DFT results

trigonal Ga2Zn2S5 (space group P-3m1, no. 164) by DD-r2SCANH => theoretical band gap 2.5 eV
trigonal Cs3HF2 (space group P-3m1, no. 164) by TPSSh => theoretical smallest direct gap 4.674 eV
trigonal In2SrBa2 (space group P-3m1, no. 164) by vdW-DF3-opt2 => volume 41 Å³/atom
monoclinic Sn2PbCdTe4 (space group P2/m, no. 10), at the lattice parameters of MgPbSn2Te4 by r2SCAN meta-GGA (remark: without LO-TO splitting) => top optical phonon 118 cm-1
NbCo2Cu (space group Fm-3m) by DFT (PBEsol) => bulk modulus 233 GPa
EuGe2-type BaSi2, -1.6% uniaxial deformation along [11-20] by LDA+SOC => density of states within about 0.2 eV of the Fermi level 0.326 states/eV per atom, mean Fermi velocity 5.797 10⁵ m/s
cubic WSe3 (space group Pm-3m, no. 221), biaxial ε_∥ = +2.4%, (001) plane by PET-OMAD-S (machine-learned potential) => lowest optical phonon at the zone centre (negative if imaginary) -73.96 cm⁻¹
orthorhombic MoTa5 (space group Cmmm, no. 65) by PET-MAD-S 1.6 (machine-learned potential) => lowest optical phonon at the zone centre (negative if imaginary) 74.76 cm⁻¹